First-principles data

dissociation of adsorbed BHI$_2$ into adsorbed BHI and I on Mo(110) / optB88-vdW//rev-vdW-DF2 (remark: not checked against measurements) / reaction energy (each species adsorbed separately): -3.16 eV
dissociation of adsorbed C$_2$H$_5$ into adsorbed C$_2$H$_4$ and H on Ir(100) / RPBE//rev-vdW-DF2 (remark: not checked against measurements) / reaction energy (each species adsorbed separately): -0.41 eV
alpha-alumina, N$_{\mathrm{O}}$–Zr$_{\mathrm{Al}}$, charge +1, spin 1/2, about C1 symmetry, nucleus: Zr with 5 O at 1.97 to 2.17 Å and 1 N at 2.18 Å, part of the defect, 2.18 Å from the atom with the most spin / PBEsol on HSE06 geometries / quadrupole coupling eQVzz/h of ⁹¹Zr: -38.8 MHz / net spin on the atom (in its Voronoi cell): 0.016 electrons
IGZO (InGaZnO$_4$) (P2/m, monoclinic), Al$_{\mathrm{Zn}}$–V$_{\mathrm{In}}$, cation-ordered model, 6-fold O-coordinated In site, mean neighbour distance 2.19 Å, spin moment 1 μB at charge +1 and 2 μB at charge 0, higher-energy local minimum at charge +1 / DD-r2SCAN (remark: the same atoms are lower as another defect; may be a broken-symmetry spin state; one charge is never the lowest (negative U); the spin is unsure; such values missed their lab check) / relaxation energy (charge +1, from the geometry of charge 0): 1.33 eV / Huang Rhys factor (charge +1, from the geometry of charge 0): 43 / effective phonon energy (charge +1, along the +1/0 configuration coordinate): 27 meV / relaxation energy (charge 0, from the geometry of charge +1): 1.44 eV / Huang Rhys factor (charge 0, from the geometry of charge +1): 42 / effective phonon energy (charge 0, along the +1/0 configuration coordinate): 31 meV
zinc-blende GaAs (F-43m), vacancy of Ga next to interstitial H, in its lowest form at each charge / r2SCAN / relaxation volume (charge -2, Fermi level at the valence band top): -8.0 Å³ / relaxation volume (charge -2, Fermi level at the conduction band bottom): -43.5 Å³ / slope of the formation energy with tensile biaxial strain in the (001) plane (charge -2, Fermi level at the valence band top): 41 meV/% / slope of the formation energy with tensile strain under uniaxial stress along [110] (charge -2, Fermi level at the valence band top, minimum over orientations): 13 meV/% / slope of the formation energy with tensile strain under uniaxial stress along [110] (charge -2, Fermi level at the valence band top, maximum over orientations): 27 meV/%
bare GaP(110), etch step CH3Cl(g) → CH3 (on 1 P) + Cl (on 1 Ga) (CH3Cl breaking its C-Cl bond), 1.25 nm² cell / rev-vdW-DF2//r2SCAN+rVV10 (remark: not checked against measurements) / adsorption energy before reaction (negative if bound): -0.50 eV / reaction energy (from the separated reactants to the product): -1.65 eV
parallel bilayer of H-WTe2 on ZrS2 in AbC BcB stacking, stacking listed bottom to top, anions in uppercase, layers strained to a common in-plane lattice constant / LDA (remark: not checked against measurements; rough, as the gap is nearly or fully closed) / energy relative to AbC AbA stacking: 28.39 meV per unit cell / interlayer spacing between the facing atomic planes: 3.086 Å / electrostatic potential step (vacuum above minus below): 568.8 mV / interlayer shear mode of rigid layers: 14.8 cm-1 / interlayer breathing mode of rigid layers: 34.9 cm-1
S-doped Si (Fd-3m, 3.12 at.% substitutional S, 1.5×10²¹ cm⁻³), without spin-orbit coupling, periodic arrangement of neutral dopant atoms, undoped bulk r2SCAN cell dimensions / HSE06 on r2SCAN geometries (remark: not checked against measurements; its carriers are neither clearly free nor bound; the conduction band edge is ill-defined) / shift on doping of the lowest level into which the conduction band edge splits: -0.438 eV / spectral weight of the lowest level into which the conduction band edge splits: 57 % / shift on doping of the second-lowest level into which the conduction band edge splits: 0.209 eV / spectral weight of the second-lowest level into which the conduction band edge splits: 37 %
the reaction Ru(dmpd)2* → Ru(CH3C(CH)CHC(CH2)CH3)(dmpd)* + H* on Ru(10-15) precovered with 11.8 H per nm², 1.69 nm² cell, dmpd: 2,4-dimethylpentadienyl / r2SCAN+rVV10//rev-vdW-DF2 (remark: the same calculation in rev-vdW-DF2 missed its lab check on clean surfaces' barriers; it binds differently on the clean surface) / energy of the transition state less that on the clean surface, both relative to the gas: 2.43 eV
Ga-Zn-O in the amorphous phase (Ga:Zn at. ratio 1:5), O atom (neighbours Ga at 1.86 Å (which has 4 O), Zn at 2.00 Å (4 O), Zn at 2.01 Å (2 O), Zn at 2.31 Å (4 O); 2.87 Å from the defect) at an O vacancy with one H 2.3 Å away (charge -1; as H on metal; the missing O was bonded to 1 Ga and 3 Zn; the metals nearest to the vacant site are Zn at 1.3 Å, Ga at 1.5 Å, Zn at 2.0 Å, Zn at 2.4 Å and Zn at 3.5 Å) / r2SCAN (remark: not checked against measurements; a learned potential made the glass; metals trap two of the electrons, and in HSE06 such forms are almost never as stable as charge +1; without the cell's charged background, about 0.2 eV higher per unit of positive charge; with the core hole its sign may differ) / initial-state O 1s binding-energy shift (relative to its element's mean in the defect-free film): 0.28 eV / initial-state O 1s binding-energy shift (relative to the same atom without the defect): 0.48 eV
H-terminated 4H-SiC(000$\bar{1}$) (one H per top C) with 1.0 H per nm² replaced by Cl, reaction H(surface) + 1/2 Cl2(g) → Cl(surface) + 1/2 H2(g), 0.98 nm² surface cell / rev-vdW-DF2//r2SCAN+rVV10 (remark: r2SCAN+rVV10 missed its lab check on metals; on the hexagonally stacked one of this polytype's two terraces) / mean reaction energy (from zero up to this coverage): -0.29 eV
Al(CH$_3$)Cl$_2$ on Al-terminated NiAl(100) / rev-vdW-DF2 (remark: this method missed its lab check) / adsorption energy (negative if bound): -2.57 eV / formation energy (against Al(s), CH4(g), HCl(g) and H2(g)): -4.11 eV
initially bare monoclinic HfO2(-111), then modified (O replaced by 2 F: 10.7 per nm²), recoil ejection of HfF5 from the surface, kick along the outward normal to the group HfF5 as a whole with ligands that it shared with its neighbours, which has 2 Hf-F and 3 F-Hf bonds to the surface and whose Hf lies 1.89 Å below the highest atom, 1.31 nm² cell at 0 K / r2SCAN (remark: on a coarse k-mesh that may miss the band edges) / theoretical band gap of the slab (before the kick): 4.50 eV
wurtzite indium nitride (P6$_3$mc, hexagonal), Re$_{\mathrm{In}}$ defect, chemical potentials referenced to the elemental phases / HSE06 (remark: an unsure finite-size correction; a hybrid suits this metal reservoir poorly; not checked against measurements) / formation energy with Fermi level in mid gap: -1.59 eV / most stable charge with Fermi level in mid gap: 4 e / formation energy with Fermi level at valence band top (charge +4): -2.95 eV
low quartz (silica), C$_{\mathrm{O}}$–Na$_{\mathrm{i}}$, charge 0, spin 1/2, about C1 symmetry, nucleus: Na with 4 O at 2.07 to 2.34 Å, part of the defect, 4.84 Å from the atom with the most spin / DD-PBE0 on HSE06 geometries (remark: the isotropic part lacks core polarization) / isotropic ²³Na hyperfine coupling a: -0.16 MHz / axial ²³Na hyperfine coupling b (A∥ = a + 2b): 0.16 MHz
hydrogenated amorphous silicon, with 10% H (modelled as H12Si108), reaction Si-H + NH3 → Si-NH2 + H2 of one molecule with one Si-H bond, at one 1.5 Å bond picked as typical, with the attacked Si bonded to H at 1.50, Si at 2.35, Si at 2.36 and Si at 2.36 Å, and the leaving H to 1 Si / r2SCAN+rVV10 (remark: barely checked against measurements; a learned potential made the glass; some cells of the glass have a lower form; probably about 0.2 eV too low, to judge by coupled cluster on molecules; the highest of 2 saddles) / transition-state energy (relative to the free gas and the empty glass): 1.56 eV
YAG (YAG), Re$_{\mathrm{Y}}$ defect / r2SCAN (remark: the spin is unsure) / unpaired electrons (charge +4): 0.0 / unpaired electrons (charge +3): 1 / unpaired electrons (charge +2): 2 / unpaired electrons (charge -1): 3 / unpaired electrons (charge -2): 2 / local moment on the Re atom (charge +3, in its PAW sphere): 0.89 μB
amorphous indium gallium zinc oxide with an atomic ratio of In:Ga:Zn = 2:1:1, O atom (bonded to 3 In; to 4 In without the defect; 3.22 Å from the defect) at an O vacancy holding two H (charge +2; as one H on metal and a hydroxyl; the missing O was bonded to 1 In, 2 Ga and 1 Zn; nearest metals Ga at 1.7 Å, Zn at 2.0 Å, In at 2.2 Å, Ga at 2.9 Å and In at 3.8 Å) / r2SCAN (remark: not checked against measurements; a learned potential made the glass; without the cell's charged background, about 0.2 eV higher per unit of positive charge; with the core hole its sign may differ) / initial-state O 1s binding-energy shift (relative to its element's mean in the defect-free film): 0.20 eV / initial-state O 1s binding-energy shift (relative to the same atom without the defect): -0.06 eV
surface dissociation step Hf(NH$_3$)I$_3$* + * → Hf(NH$_2$)I$_3$* + H* on Hf/N-terminated HfN(100) / r2SCAN+rVV10//rev-vdW-DF2 (remark: this method puts whole depositions too far uphill) / reaction energy (each species adsorbed separately): -2.00 eV
In-Zn-O in the amorphous phase (In:Zn at. ratio 1:3), O atom (neighbours Zn at 1.93 Å (which has 4 O), Zn at 2.01 Å (5 O), In at 2.11 Å (6 O), Zn at 2.23 Å (4 O); 3.99 Å from the defect) at interstitial H (charge -1; as H on metal; nearest metals Zn at 1.5 Å, Zn at 1.8 Å, Zn at 2.1 Å, Zn at 2.7 Å and Zn at 3.1 Å) / LAK on r2SCAN geometries (remark: such values missed their lab check; a learned potential made the glass; usually not the lowest form at this charge) / quadrupole coupling C_Q of ¹⁷O: 1.95 MHz / field-gradient asymmetry η: 0.44
a free-standing (110) film of 8 cation layers cut from polar orthorhombic (Pca21) Hf0.5Zr0.5O2, polar axis c, Hf and Zr in alternate planes, with 1 × (O added as a peroxide) on each face per 37 Å² cell / one-shot HSE06 on r2SCAN+rVV10 orbitals and geometries (remark: not checked against measurements) / surface energy (mean of both faces, relative to the crystal and free O2 at 0 K): 1.65 J/m2 / energy relative to the bulk monoclinic (P21/c) phase and free O2 at 0 K: 541.0 meV per cation / energy of the crystal that it was cut from relative to the bulk monoclinic (P21/c) phase: 66.7 meV per cation / energy change from the bare film (per O added as a peroxide, taking up O2, negative if favorable): 0.136 eV / change in ionisation energy from the bare film (from the bulk band edge, mean of both faces): 1.24 eV
Ga-Zn-O in the amorphous phase (Ga:Zn at. ratio 5:1), O atom (bonded to 3 Ga; 3.56 Å from the defect) at interstitial H (charge -1; as H on metal; nearest metals Ga at 1.7 Å, Ga at 1.9 Å, Ga at 2.7 Å, Ga at 3.3 Å and Ga at 3.4 Å) / HSE06 on r2SCAN geometries (remark: such values missed their lab check; a learned potential made the glass; usually not the lowest form at this charge) / quadrupole coupling C_Q of ¹⁷O: 5.92 MHz
Nb(110) surface carrying 3.3 adsorbed iodine atoms per nm², with no termination before adsorption, removal of one surface atom as NbI3(g), 0.92 nm² surface cell / r2SCAN+rVV10 (remark: not checked against measurements; an upper bound) / removal energy (at the easiest site found, with any ligands taken from the surface): 10.31 eV
scission of SiH$_3$N(CH$_3$)$_2$* into N(CH$_3$)$_2$* and SiH$_3$* on Si-terminated WSi$_2$ (112) in its tetragonal form, precovered with 9.6 CO per nm², surface cell area 1.24 nm² / optB88-vdW//rev-vdW-DF2 (remark: the same calculation in rev-vdW-DF2 missed its lab check on clean surfaces' barriers; the layer has a lower arrangement that the search missed; the surface itself rearranges; counts from the reactant's rearranged layer; the top may be too high, as its layer is in a higher form than the reactant's; the search may have missed a lower arrangement of the layer; may include a further rebuilding of the surface; the layer is metastable; it binds differently on the clean surface) / energy of the transition state less that on the clean surface, both relative to the gas: 1.19 eV
NaCl (Fm-3m), in tension along [111], other stresses relaxed / PBEsol (remark: past the first instability in r2SCAN) / true tensile stress (at 52.5% tensile strain): 12.3 GPa / true tensile stress (at 55% tensile strain): 12.2 GPa / true tensile stress (at 57.5% tensile strain): 12.2 GPa / true tensile stress (at 60% tensile strain): 12.0 GPa / true tensile stress (at 62.5% tensile strain): 11.8 GPa
gas-phase dissociation Ni(CO)3(py)⁻ (in loosely held pieces) → Ni(CO)2(py)⁻ + CO, py: pyridine / ωB97M-V//ωB97X-D3(BJ) (remark: not checked against measurements) / dissociation energy at 0 K: 0.96 eV
anatase titanium dioxide (I4$_1$/amd, tetragonal), Ni$_{\mathrm{Ti}}$ defect, charge +1, spin 1/2, about Cs symmetry, nucleus: O with 1 Ni at 1.84 Å and 2 Ti at 1.95 to 1.97 Å, 3.65 Å from the atom with the most spin / HSE06 (remark: a lower, rearranged state exists) / isotropic ¹⁷O hyperfine coupling a: 7.36 MHz / axial ¹⁷O hyperfine coupling b (A∥ = a + 2b): 2.78 MHz / quadrupole coupling eQVzz/h of ¹⁷O: -7.20 MHz / field-gradient asymmetry η: 0.23 / net spin on the atom (in its Voronoi cell): -0.016 electrons / net s spin on the atom (in its PAW sphere): -0.001 electrons
In-Zn-O in the amorphous phase (In:Zn at. ratio 1:1), O atom (bonded to 2 In and 2 Zn; 2.88 Å from the defect) at interstitial H (charge -1; as H on metal; nearest metals In at 1.9 Å, Zn at 2.0 Å, In at 2.2 Å, In at 3.0 Å and In at 3.4 Å) / LAK on r2SCAN geometries (remark: such values missed their lab check; a learned potential made the glass; usually not the lowest form at this charge; includes a lasting rearrangement of the glass; the sign means little, as η is near 1) / quadrupole coupling C_Q of ¹⁷O: -3.07 MHz
molybdenum monocarbide (MoC) (P$\bar{6}$m2, hexagonal), Li$_{\mathrm{Mo}}$ defect, element-rich limits at μ$_i$ = μ$_i$(pure element) or where a vacancy formation energy reaches zero, other compounds neglected / optB86b-vdW on r2SCAN geometries (remark: not checked against measurements) / solution energy (Mo-rich, Li from bulk Li): 3.78 eV / solution energy (C-rich, Li from bulk Li): 3.33 eV
a-Ga$_2$O$_3$, O atom (bonded to 3 Ga; to 2 Ga without the defect; 2.75 Å from the defect) at interstitial H (charge -1; as H on metal; nearest metals Ga at 1.5 Å, Ga at 2.6 Å, Ga at 3.4 Å, Ga at 3.4 Å and Ga at 3.5 Å) / r2SCAN (remark: such values missed their lab check; a learned potential made the glass; usually not the lowest form at this charge) / quadrupole coupling C_Q of ¹⁷O: 4.50 MHz / field-gradient asymmetry η: 0.63
ScAl7N8 (Cm), Mn on Al's site, an ordered alloy, on the 2a site with 4 N neighbours at a mean 1.91 Å / r2SCAN with HSE06 band edges (remark: this method missed its lab check on levels) / zero phonon line (electron capture at charge 0): 2.85 eV / relaxation energy (electron capture at charge 0): 0.86 eV / mean phonon energy (electron capture at charge 0): 70 meV / lower bound on the Huang Rhys factor (electron capture at charge 0): 12.3 / classical barrier to nonradiative capture (electron capture at charge 0): 1.16 eV / emission width at 300 K (electron capture at charge 0): 0.62 eV
the reaction 1/2 AlH3(N(CH3)3)(g) + 1/2 [Cu(Me-amd)]2(g) → Cu(s) + 1/2 AlH2(Me-amd)(g) + 1/2 HMe-amd(g) + 1/2 N(CH3)3(g), HMe-amd: N,N'-dimethylacetamidine, Me-amd: N,N'-dimethylacetamidinate / rev-vdW-DF2 (remark: this method missed its lab check, putting depositions too far uphill) / electronic reaction energy: -0.90 eV / reaction free energy with each gas at 1 bar (200 °C): -1.36 eV / reaction free energy with each gas at 1 bar (300 °C): -1.46 eV / reaction free energy with each gas at 1 bar (400 °C): -1.56 eV